First-principles data

[r2SCAN+rVV10] As3 In3 Se1 Zn1 (R3m): magnetic moment = 0.00 μB/atom
[HSEsol] magnesium zinc beryllium telluride (MgZnBeTe3) (Cc): magnetic moment = 0.00 μB/atom
[r²SCAN] Bi4 Hg2 Pd2 Pt5 Te2 (R-3m): magnetic moment = 0.00 μB/atom
[GGA-PBEsol] yttrium hafnium nitride (YHf2N3) (P6_3mc): magnetic moment = 0.00 μB/atom
[r²SCAN] gallium hafnium telluride (GaHfTe) (P4/nmm): magnetic moment = 0.00 μB/atom
[r²SCAN] intermetallic CuInPb2 (I4/mcm): magnetic moment = 0.00 μB/atom
[r2SCAN+U] yttrium gallium tungsten oxide (Y11GaW12O48) (Cm) (remark: the magnetic order is undecided): magnetic moment = 0.00 μB/atom
[r²SCAN] magnesium gold fluoride (MgAu2F8) (P2_1/c): magnetic moment = 0.00 μB/atom